Computed values

ZrBa$_4$O$_6$ in R-3c, rhombohedral; hybrid DFT (HSE06); calculated direct band gap: 4.58 eV
CaMg3(CO3)4 in R32; r²SCAN, of the electrons alone, at long wavelengths; birefringence Δn: 0.167; optical index n: 1.625; vs expt.: refractive index = 1.615 (huntite, powder, at 589 nm, approximate, orientation unresolved, grains under 2 um, oil immersion)